Calculated properties

DFT-LDA run on tetragonal ordered TiGe₀.₂₅Si₁.₇₅ in P4mm, on the lattice of W4GeSi7 finished: DOS within ~0.4 eV of E_F = 0.888 states/eV per atom
r2SCAN meta-GGA run on orthorhombic MgSn₂O₃ in Pmm2, on the lattice of MgZn2O3 finished: DOS within ~0.4 eV of E_F = 0.175 states/eV per atom
r2SCAN meta-GGA run on Sr2Zn2In2CdGa3 in C2 finished: DOS within ~0.4 eV of E_F = 0.318 states/eV per atom, highest phonon frequency at q = 0 for the cell used in the calculation = 220.3 cm⁻¹, ΔE_mix vs. Imm2 SrZnInGa₂ and Imm2 SrZnInCd₂ = 14.82 meV atom⁻¹
AM05 run on tetragonal RhCd₂ in P4/mmm finished: DOS within ~0.4 eV of E_F = 0.375 states/eV per atom, highest phonon frequency at q = 0 for the cell used in the calculation = 244.3 cm⁻¹
sX-LDA run on SnGeSi4 in P3m1 finished: DOS within ~0.4 eV of E_F = 0.071 states/eV per atom
r2SCAN meta-GGA run on orthorhombic Ru₂IrZn₆Pd₃ in Cmmm finished: DOS within ~0.4 eV of E_F = 0.657 states/eV per atom, highest phonon frequency at q = 0 for the cell used in the calculation = 236.6 cm⁻¹
SOGGA run on Hf5S3Se5Te2 in P3m1, +3% biaxial strain in the (0001) plane finished: DOS within ~0.4 eV of E_F = 0.230 states/eV per atom
HSEsol run on tetragonal ordered Ba₀.₅Sr₀.₅Mg in P4/mmm finished: DOS within ~0.4 eV of E_F = 0.805 states/eV per atom, Voigt–Reuss–Hill shear modulus = 12.94 GPa, E_Hill = 31.53 GPa, highest phonon frequency at q = 0 for the cell used in the calculation = 167.3 cm⁻¹, ΔE_mix vs. Pmma BaMg and Pmma SrMg = 9.132 meV atom⁻¹, Poisson's ratio ν_H in the Hill approximation = 0.218